Compound; System; Method; Remark; Shortest F–Mg_surf bond distance [angstrom]; Distance from F to the farthest surface Mg atom bonded to it [angstrom]; Height h above the top non-H atom of the adsorbate-free slab [angstrom]
bare MgO(100); F atom (bonded to 5 Mg of the surface) of reacted CF2 (split into CO (with O from the slab, on Mg) and 2 × F (on Mg)), coverage 0.71 per nm²; r2SCAN+rVV10; other products may be lower; 2.06; 2.37; -0.1